DFT results

| Formula | System | Method | Remark | A_iso(⁶⁹Ga) [MHz] | ⁶⁹Ga principal hyperfine coupling (smallest in magnitude) [MHz] | ⁶⁹Ga hyperfine principal value (intermediate in magnitude) [MHz] | Principal ⁶⁹Ga hyperfine coupling constant of largest magnitude [MHz] |
|---|---|---|---|---|---|---|---|
| amorphous In-Ga-Zn oxide (In:Ga:Zn = 1:3:6) | Ga atom (neighbours O at 1.79, 1.84 and 1.87 Å; nearest metal Ga at 2.62 Å; 2.55 Å from the defect) with the most spin in its sphere at an O vacancy (charge +1; the missing O was bonded to 1 Ga and 3 Zn; nearest metals Zn at 2.1 Å, Zn at 2.2 Å, Zn at 2.5 Å, Ga at 2.5 Å and Ga at 3.1 Å) | LAK on r2SCAN geometries | not checked against measurements; a learned potential made the glass; the isotropic part lacks core polarization; this form is never the stable one in HSE06 | 992 | 914 | 920 | 1143 |